At the r²SCAN ΔSCF on r²SCAN+rVV10 geometries level, a surface Hf atom (bonded to 6 O, and to F of the adsorbate; 3.1 Å below the adsorbate-free surface's top heavy atom) beside intact adsorbed MoF6 on amorphous HfO2 with 6.7 OH groups/nm² (coverage 0.84 per nm²) (remark: its lab check passed, but had no case like this; one small patch, and a learned potential made the glass; partly dissociated, with a bond stretched by over 18%; its calibration, in a metal, may not carry over; a bond of the surface opens; less sure for a transition metal in a compound) shows a core-level Hf 4f7/2 binding energy (from the vacuum level of the adsorbate-free surface, calibrated to one measured line) of 21.24 eV.

According to r²SCAN+rVV10, the reaction O-[C3H9Si]* + Ru(EtCp)2 → O-Ru(EtCp)* + [C3H9Si]EtCp (Ru(EtCp)2 = bis(ethylcyclopentadienyl)ruthenium) at a full inhibitor layer of (dimethylamino)trimethylsilane (bound by SiMe3(NMe2) + H* → SiC3H9* + C2H7N; 2.8 per nm²) on OH-covered Cu2O(100) (5.6 bridging OH per nm²), a model for native Cu oxide (1.43 nm² cell) (remark: not checked against measurements; from a constrained structure, not a true saddle) has a transition-state energy (relative to the separated reactants) of 4.94 eV and an activation barrier (from the adsorbed state) of 5.62 eV.